Simulation summary

With GGA-PBEsol, we obtain for neutral Sb on the Zn site in monoclinic Zn₄Sr₃Sb₄ [C2/m] (calculated in a cell of 33 atoms) a density of states within about 0.4 eV of the Fermi level of 0.333 states/eV per atom.
With LAK, we obtain for Ag3In2Sn [P4/mmm] a density of states within about 0.4 eV of the Fermi level of 0.336 states/eV per atom.
With RPBE, we obtain for tetragonal Al₃Ru₂ [I4/mmm] a density of states within about 0.4 eV of the Fermi level of 0.312 states/eV per atom.
With GGA-PBE, we obtain for monoclinic Ti₃HfSi₄ [Pm] a density of states within about 0.4 eV of the Fermi level of 0.379 states/eV per atom.
Calculations on neutral Os on the Mo site in A15 OsMo₃ (calculated in a cell of 32 atoms) with GGA-PBEsol yield a density of states within about 0.4 eV of the Fermi level of 0.956 states/eV per atom.
With GGA-PBE, we obtain for the neutral Al vacancy (site 2 of 4) in orthorhombic Al₄TaTi [Amm2] (calculated in a cell of 36 atoms) a density of states within about 0.4 eV of the Fermi level of 0.454 states/eV per atom.
Calculations on cubic PtBaAs [P2₁3] with BLYP yield a density of states within about 0.4 eV of the Fermi level of 0.411 states/eV per atom.
Calculations on tetragonal AuAl₂ [I4/mcm] with PBE+D3 yield a density of states within about 0.4 eV of the Fermi level of 0.335 states/eV per atom.
Calculations on Sb on the Se site (next to 3 Ta) in trigonal WTaS₂Se₂ [P3m1] (x_Sb = 12.5%) with PW91 yield a density of states within about 0.4 eV of the Fermi level of 0.306 states/eV per atom.
Calculations on A15 triniobium germanide with r2SCAN+rVV10 (remark: doubtful) yield a density of states within about 0.4 eV of the Fermi level of 0.963 states/eV per atom.
Calculations on the neutral Ti vacancy in tetragonal HfTi₂CN₂ [I4/mmm] (calculated in a cell of 30 atoms) with GGA-PBEsol yield a density of states within about 0.4 eV of the Fermi level of 0.277 states/eV per atom.
Calculations on tetragonal Ru₅NbTi₄ [P4/m] with r2SCAN+SOC yield a density of states within about 0.4 eV of the Fermi level of 0.370 states/eV per atom.
Calculations on N on the C site (site 5 of 5) in trigonal MoSi₄C₅ [P3m1] (x_N = 20%) with LDA yield a density of states within about 0.4 eV of the Fermi level of 0.311 states/eV per atom.
Calculations on orthorhombic Al₄MoTi [Amm2] with r²SCAN yield a density of states within about 0.4 eV of the Fermi level of 0.570 states/eV per atom.
With r²SCAN, we obtain for a neutral Ru-on-Cu antisite in RuCuAl4 [I422] (24-atom cell) a density of states within about 0.4 eV of the Fermi level of 0.457 states/eV per atom.
With r²SCAN, we obtain for neutral Pb on the Si site in orthorhombic PbSiGe₂ [Pmn2₁] (calculated in a cell of 32 atoms) a density of states within about 0.4 eV of the Fermi level of 0.087 states/eV per atom.
Calculations on TiAl5 [P-62m] with GGA-PBE yield a density of states within about 0.4 eV of the Fermi level of 0.758 states/eV per atom, a spin polarisation near the Fermi level of 7.88 %, a largest spin moment on one atom of 1.092 μB, a Drude plasma energy (mean over directions) of 4.946 eV, a Drude plasma energy (in the basal plane) of 4.626 eV and a Drude plasma energy (along c) of 5.530 eV.
With GGA-PBEsol, we obtain for Mo substituting for Nb in NbSi2 [P3112] (1 in 9) a density of states within about 0.4 eV of the Fermi level of 0.327 states/eV per atom.
Calculations on trigonal V₂Co₃Si₄ [P-3m1] with r²SCAN yield a density of states within about 0.4 eV of the Fermi level of 0.415 states/eV per atom.
Calculations on the neutral Bi vacancy (6-fold site) in hexagonal Bi₃GaSc₂ [P-6m2] (calculated in a cell of 24 atoms) with WC yield a density of states within about 0.4 eV of the Fermi level of 0.629 states/eV per atom.
With GGA-PBEsol, we obtain for monoclinic ZrHfN₂ [Pm] a density of states within about 0.4 eV of the Fermi level of 0.305 states/eV per atom.
With r2SCAN+D3(BJ)-ATM, we obtain for cubic Ta₃ZrC₄ [Pm-3m] (remark: doubtful) a density of states within about 0.4 eV of the Fermi level of 0.312 states/eV per atom.
Calculations on Pt on the Ni site in Pt2Mo-type Ni₂V (x_Pt = 10%) with LDA yield a density of states within about 0.4 eV of the Fermi level of 0.806 states/eV per atom.
With r²SCAN, we obtain for a neutral Ir-on-Ca antisite in C15 CaIr2 [Fd-3m] (24-atom cell) a density of states within about 0.4 eV of the Fermi level of 0.856 states/eV per atom.